1. H-saturated Si(001)-(2×1) surface, reaction GeCl2(g) + H* → GeHCl2* (insertion in a surface bond) at a surface Ge atom next to Si, computational cell spanning 2.36 nm^2: rev-vdW-DF2//r2SCAN+rVV10 (remark: not checked against measurements) reactant E_ad (negative for exothermic adsorption) -0.62 eV, reaction energy ΔE_r with respect to the isolated reactants -0.88 eV
2. SiO2 film on Si3N4, O atom (bonded to 2 Si at 1.67 Å and 1 Na at 2.37 Å; bonded to the added Na; 4.3 Å into the amorphous SiO2 from the interface) at interstitial Na (charge +1; 2.9 Å into the amorphous SiO2 from the interface) in a stack: HSE (remark: one small model of the interface) IAO atomic charge of oxygen in the electronic ground state -0.95 e
3. dissociation of an isolated C2HF molecule into C2F and H⁻ upon capture of a free electron, parent molecule: fluoroacetylene: r2SCAN-D4//ωB97X-D3(BJ) (remark: not checked against measurements) minimum energy thermochemically required for the reaction at 0 K 4.82 eV
4. the reaction Ru(chd)(CO)3* → Ru(chd)(CO)2* + CO* on Ru(0001) precovered with 7.5 NH per nm², 1.59 nm² cell, chd: 1,3-cyclohexadiene: harmonic transition-state theory on rev-vdW-DF2 (remark: this method missed its lab check on clean surfaces' barriers; may be too fast, as any rise to the separated fragments isn't counted) 200 °C forward rate constant, log10(k/s⁻¹) 12.5, 300 °C forward rate constant, log10(k/s⁻¹) 12.5, 400 °C forward rate constant, log10(k/s⁻¹) 12.5, log10 of the reactive sticking coefficient at 300 °C, neglecting site blocking by the layer 0.0
5. clean (111) facet of Cu, methoxytrimethylsilane adsorbed, 0.88 nm² periodic slab model: optB88-vdW//r2SCAN+rVV10 (remark: not checked against measurements) molecular ΔE_ads (negative for binding) -0.60 eV
6. free-standing fluorite-type CeO2 (Fm-3m) nanosheet with (110) faces and 7 cation layers, nothing adsorbed on either face: HSE06 on r2SCAN+rVV10 geometries (remark: not checked against measurements; the k-mesh can miss a band edge) IP (average of both sides) 5.62 eV, E_vac − E_CBM averaged over both faces 2.61 eV, calculated band gap (counting any surface states) 3.0 eV
7. amorphous Al2O3 with 7.2 OH per 100 Å² of surface, reaction O-H* + AlMe3 → O-AlMe2* + CH4 (AlMe3 = trimethylaluminium) at a full inhibitor layer of (dimethylamino)trimethylsilane (bound by SiMe3(NMe2) + H* → SiC3H9* + C2H7N; 2.7 per nm²), less one molecule per cell,, cell footprint 1.11 nm², gas pressure set to 10 Pa: transition-state theory on HSE06-D3(BJ)//r2SCAN+rVV10 (remark: not checked against measurements; one patch of a glass that a learned potential made; the slab has a lower form; with estimated vibrations) log10 of the site-normalised net rate (s⁻¹) at 150 °C, parallel reactions not considered 4.5, log10 of the site-normalised net rate (s⁻¹) at 250 °C, parallel reactions not considered 4.4, log10 of the site-normalised net rate (s⁻¹) at 350 °C, parallel reactions not considered 4.4
8. amorphous phase of In-Ga-Zn-O with 1:3:6 cation stoichiometry, Zn atom (bonded to 4 O at 1.91 to 2.05 Å) (the lower in coupling of 2 such), quenched structure 4, no defects: LAK on r2SCAN geometries (remark: such values missed their lab check; a learned potential made the glass) C_Q(⁶⁷Zn) 12.9 MHz
9. gaseous Zr(SiMe3)Cl3, name: trichloro(trimethylsilyl)zirconium: binary-encounter-Bethe (BEB) theory on Hartree-Fock orbitals with an ωB97M-V threshold (remark: not checked against measurements; Hartree-Fock's electronic state may differ from DFT's) total electron impact ionisation cross-section at 10 eV 0.325 Å², total electron impact ionisation cross-section at 12 eV 0.772 Å², total electron impact ionisation cross-section at 15 eV 2.93 Å², total electron impact ionisation cross-section at 20 eV 9.10 Å², total electron impact ionisation cross-section at 30 eV 17.2 Å², total electron impact ionisation cross-section at 50 eV 23.5 Å²
10. Si (silicon), Pt_Si-B_Si complex, charge 0, Cs but nearly C3v symmetry, atom: the defect's B, with 3 Si and 1 Pt as neighbours: r²SCAN ω_E (stiffest axis, all other atoms clamped) 555 1/cm, second-highest vibrational wavenumber from the single-atom partial Hessian (all other atoms frozen) 506 1/cm, ν̃_E (softest axis, all other atoms fixed) 478 1/cm
11. amorphous InGaO_x (In/Ga = 1/1), O atom (bonded to 1 In and 2 Ga; 3.42 Å from the defect) at an O vacancy (charge +2; the missing O was bonded to 3 In and 1 Ga; nearest metals Ga at 2.0 Å, In at 2.3 Å, In at 2.5 Å, In at 2.7 Å and In at 3.3 Å): HSE06 on r2SCAN geometries (remark: such values missed their lab check; a learned potential made the glass) NQCC C_Q for ¹⁷O 5.56 MHz
12. cubic MgO (magnesium oxide) [Fm-3m], pure shear stress on the (110) plane in the [1-10] direction: HSE06 on r2SCAN geometries (remark: the same calculation in r2SCAN missed its lab check; in r2SCAN an instability sets in before the peak) theoretical shear strength estimated at the r2SCAN peak-stress strain 15.2 GPa